Simulation summary

| crystal | symmetry | case | functional | remark | result | observed |
|---|---|---|---|---|---|---|
| 6H-ZnS | No. 186 | neutral sulfur vacancy (V_S) (site 1 of 3), 36-atom cell, Zn-rich | PET-OMAD-S (machine-learned potential) | - | formation energy E_f 2.02 eV | - |
| wurtzite HgS | P63mc | (10-10) surface, 3.6 Å film | r²SCAN | - | E_vac − E_CBM 4.42 eV | - |
| monoclinic BiVP₂Br₂ | No. 6 | 2D form, 1 layer | HSEsol | - | magnetic moment 0.09 μB per atom | - |
| Pt2GeSi | Pmc21 | (010) surface, 12.1 Å film | PET-MAD-S 1.6 (machine-learned potential) | - | specific surface energy 1.77 J/m2 | - |
| orthorhombic ScTaRu₂Si₂ (100) | No. 31 | 6.0 Å film | PBE | - | average DOS within approximately ±0.2 eV of the Fermi level 0.698 states/eV per atom | - |
| ordered GaTe₀.₅S₀.₅ | - | 2D form | GLLB-SC | - | directional harmonic mean hole mass ⟨1/mh*⟩⁻¹ 0.192 mₑ | - |
| hexagonal ordered Ta₀.₅Nb₀.₅N | No. 187 | - | LDA | - | average DOS within approximately ±0.2 eV of the Fermi level 0.193 states/eV per atom; mean carrier speed at the Fermi energy 4.625 10⁵ m/s | - |
| wurtzite MgTe | No. 186 | phosphorus dopant on a tellurium site (P_Te), under -0.75% of biaxial strain in the (0001) plane, 12.5% P | WC | doubtful: the moment doesn't fit the electron count, so bands are partly filled on this k-mesh | theoretical widest band gap in the vicinity of the Fermi level 2.274 eV; theoretical ε(lowest unoccupied) − ε(highest occupied) 0.000 eV | undoped MgTe (β, wurtzite, P63mc): band gap = 3.49 eV (direct) |
| trigonal CdZn₃S₃Se | No. 156 | magnesium dopant on a zinc site (Mg_Zn) (next to 4 S), under +3% of biaxial strain in the (0001) plane (on the ordered crystal's own axes), 1 in 12 | PBEsol | - | theoretical widest band gap in the vicinity of the Fermi level 1.353 eV; theoretical ε(lowest unoccupied) − ε(highest occupied) 1.353 eV | - |
| TiNiSi₂ | - | film with its surfaces parallel to the (100) planes, about 8 Å thick (on the ordered crystal's own axes), with Hf for the outermost Ti | PBE | - | work function Φ 4.07 eV | - |
| SiAl2 | P-3m1 | neutral Al-on-Si antisite, 27-atom cell | PBE | - | average outward movement of the atoms coordinating the defect site -0.012 Å; maximum host-atom displacement Δr_max 0.057 Å | - |
| rhombohedral CdSnSeTe (11-20) | No. 160 | 4.3 Å film | LDA | doubtful: it includes the strain energy of another functional's geometry | specific surface energy 0.29 J/m2 | - |
| rhombohedral GaAl₄PAs₄ | No. 160 | neutral arsenic vacancy (V_As) (site 2 of 4), 40-atom cell | PBE | doubtful | total magnetic moment per cell 0.095 Bohr magnetons; highest spin magnetic moment among all atomic sites 0.013 Bohr magnetons | - |
| GeSi4 | R-3m | As substituting for Si (site 1 of 4), 12.5% As | PBE | - | lattice parameter a 3.917 Å; c lattice constant 48.59 Å; average distance from the dopant site to its 4 nearest neighbors 2.485 Å; ΔV/V (per-atom volumes) 2.285 % | - |
| trigonal CrFe₂ (10-10) | No. 164 | 10.3 Å film | MEAM (force field) | - | specific surface energy 2.47 J/m2 | - |
| In8Se7S | Pm | - | PET-OMAD-S+D3(BJ) (machine-learned potential) | - | K0 35 GPa | - |
| Bi4SeTe5 | - | neutral Te vacancy (site 2 of 3) in a sheet, 20-atom cell | r²SCAN | doubtful | VBM depth below vacuum 4.99 eV | - |
| Mo2V2SeTe7 | P3m1 | neutral Te vacancy (site 6 of 7), 36-atom cell, from the pure elements | rVV10 | - | formation energy E_f 0.74 eV | - |
| monoclinic Sn₄S₅Se₂Te | No. 8 | iodine dopant on a selenium site (I_Se), 1 in 4 | PBE | - | lattice parameter a 13.19 Å; cell length b 7.722 Å; c lattice constant 7.743 Å; average distance from the dopant site to its 3 nearest neighbors 3.118 Å; ΔV/V (per-atom volumes) 2.112 % | - |
| rhombohedral NiClI | No. 160 | - | PBE+D3(BJ) | - | lowest zone-centre optic mode frequency (negative when imaginary) 110.4 1/cm | - |
| trigonal ordered In₀.₅Ga₀.₅Sb | No. 156 | - | PBE | - | lowest zone-centre optic mode frequency (negative when imaginary) 32.80 1/cm | - |
| PtPdSi2 | Pmc21 | - | PBE | - | formation energy per atom -0.60 eV per atom | - |
| Ag | - | (0001) film, about 7 Å thick, with Au for the outermost Ag | r²SCAN | - | work function Φ 4.92 eV | - |
| hexagonal WTiTe₄ | No. 187 | arsenic dopant on a tellurium site (As_Te) (next to 3 W), 1 in 16 | rev-vdW-DF2 | - | ΔE_sub 0.70 eV | - |